DFT results

1. TiZrHfSe6 [P312]: r2SCAN+D3(BJ) E_mix (ref. Hf2TiSe6 and Zr2TiSe6, both P-31m) 0.248 meV/atom